According to DFT (r2SCAN), Ti6N (P-31m) has a ρ(300 K) of 98 uOhm cm.
At the r2SCAN+D3(BJ) level, BaOSeZn (P6_3mc) shows a volume per atom of 23 Å3/atom.
According to hybrid DFT (HSE06), Bi4O4STe (Cmmm) has an ω_max(Γ) of the simulation cell of 477.9 cm^-1.
According to DFT (r2SCAN), YScIn2N4 (C2/m) (-2.4% biaxial strain in the (001) plane) (remark: without LO-TO splitting) has a top zone-centre optical mode of 617 cm^-1.